DFT results

2H-aluminum nitride, point defect Hg<sub>Al</sub>, charge 0, spin 1/2, about C3v symmetry, nucleus: Al with 4 N at 1.89 to 1.92 Å, 7.17 Å from the atom with the most spin by DD-PBE0 on HSE06 geometries → ²⁷Al quadrupolar coupling constant 2.62 MHz, site spin magnetisation (Voronoi-cell integration) 0.003 electrons